Experiment gives unstrained ZnSnSb2 (chalcopyrite, I-42d) a = 6.273, c = 12.546 Å (298 K) and a density of 5.752 g/cm³ (X-ray).
Task: estimate the DFT-r2SCAN result for chalcopyrite zinc tin antimonide (-1.5% uniaxial strain parallel to [100]).
Answer: unit-cell parameter c 12.73 Å, ρ_calc 5.655 g/cc, average nearest-neighbor distance 2.688 Å, minimum first-shell distance around Sn 2.830 Å, maximum distance from Sn to its first-shell neighbors 2.832 Å and average lateral strain 0.506 %

Task: estimate the DFT-r2SCAN result for NiCo3Ge3Si (R3) (-2.4% biaxial strain in the (10-10) plane).
Answer: unit-cell parameter c 7.669 Å, ρ_calc 8.741 g/cc, average nearest-neighbor distance 2.324 Å, minimum first-shell distance around Ge 2.336 Å, maximum distance from Ge to its first-shell neighbors 2.900 Å and lattice strain perpendicular to the (10-10) planes 2.102 %

When unstrained WNi4 (β, D1a MoNi4-type, I4/m) is measured, a = 5.73, c = 3.533 Å.
Q: What does DFT-r2SCAN give for D1a WNi4 (-1.2% uniaxial strain parallel to [110])?
A: The unit-cell parameter c is 3.541 Å, the ρ_calc is 12.26 g/cc, the average nearest-neighbor distance is 2.502 Å, the minimum first-shell distance around Ni is 2.499 Å, the maximum distance from Ni to its first-shell neighbors is 2.547 Å and the average lateral strain is 0.427 %.

Q: What does DFT-r2SCAN give for Nb2Co2In (No. 127) (+1.5% uniaxial strain parallel to [100])?
A: The unit-cell parameter c is 3.053 Å, the ρ_calc is 9.126 g/cc, the average nearest-neighbor distance is 2.584 Å, the minimum first-shell distance around Nb is 2.562 Å, the maximum distance from Nb to its first-shell neighbors is 2.611 Å and the average lateral strain is -0.506 %.

Task: estimate the DFT-PBEsol result for Sc2FeCo3 (No. 166) ((0001)-plane biaxial strain: -1.6%) (remark: doubtful).
Answer: unit-cell parameter c 11.54 Å and lattice strain perpendicular to the (0001) planes 1.142 %

Task: estimate the DFT-HSE06 result for Mg2LaTaO6 (R-3) (+3% uniaxial strain along [11-20]).
Answer: unit-cell parameter c 14.22 Å, ρ_calc 5.943 g/cc, average nearest-neighbor distance 2.039 Å, minimum first-shell distance around Ta 1.994 Å, maximum distance from Ta to its first-shell neighbors 2.006 Å and average lateral strain -0.768 %

Task: estimate the DFT-r2SCAN result for MnRu2Ga (No. 166) ((10-10)-plane biaxial strain: +0.75%).
Answer: unit-cell parameter c 10.38 Å, ρ_calc 10.16 g/cc, average nearest-neighbor distance 2.576 Å, minimum first-shell distance around Ga 2.576 Å, maximum distance from Ga to its first-shell neighbors 2.595 Å and lattice strain perpendicular to the (10-10) planes -0.459 %

Q: What does DFT-r2SCAN give for Ta4Pt5Pd (No. 123) (+1.5% uniaxial strain parallel to [100])?
A: The unit-cell parameter c is 20.11 Å, the ρ_calc is 18.66 g/cc, the average nearest-neighbor distance is 2.789 Å, the minimum first-shell distance around Pd is 2.802 Å, the maximum distance from Pd to its first-shell neighbors is 2.852 Å and the average lateral strain is -0.415 %.

Q: What does r²SCAN+rVV10 give for Ti2Se3 (No. 166) (+1% uniaxial strain parallel to [11-20])?
A: The unit-cell parameter c is 26.98 Å, the ρ_calc is 5.361 g/cc, the average nearest-neighbor distance is 2.558 Å, the minimum first-shell distance around Ti is 2.548 Å, the maximum distance from Ti to its first-shell neighbors is 2.603 Å and the average lateral strain is -0.274 %.

Task: estimate the r²SCAN+D3(BJ) result for TeO2F2 (P4/mmm) (remark: doubtful: two programs disagree under rev-vdW-DF2).
Answer: unit-cell parameter c 6.366 Å

Task: estimate the DFT-r2SCAN result for Ba2LuWO6 (No. 123) (-1% uniaxial strain parallel to [100]).
Answer: unit-cell parameter c 8.292 Å, ρ_calc 8.303 g/cc, average nearest-neighbor distance 2.187 Å, minimum first-shell distance around Ba 2.881 Å, maximum distance from Ba to its first-shell neighbors 3.017 Å and average lateral strain 0.232 %

Q: What does DFT-r2SCAN give for Ba2SnO2Te2 (No. 11) (remark: doubtful: two programs disagree under PBEsol)?
A: The unit-cell parameter c is 10.16 Å and the conventional-cell β is 105.5 degrees.

Q: What does DFT-r2SCAN give for Zn3Ga2Se6 (No. 146) ((10-10)-plane biaxial strain: +1%)?
A: The unit-cell parameter c is 19.55 Å, the ρ_calc is 5.037 g/cc, the average nearest-neighbor distance is 2.413 Å, the minimum first-shell distance around Ga is 2.424 Å, the maximum distance from Ga to its first-shell neighbors is 2.458 Å and the lattice strain perpendicular to the (10-10) planes is -0.662 %.

Task: estimate the DFT-r2SCAN result for BaAu2P2 (No. 139) (remark: doubtful).
Answer: unit-cell parameter c 9.842 Å

Q: What does DFT-r2SCAN give for PtSeO4 (No. 63) (remark: doubtful)?
A: The unit-cell parameter c is 6.434 Å.

Experiment gives GeO2 (P41212) a = 4.99, c = 7.06 Å (α-cristobalite type).
Q: What does DFT-PBEsol give for alpha-cristobalite germanium oxide (remark: doubtful)?
A: The unit-cell parameter c is 7.185 Å.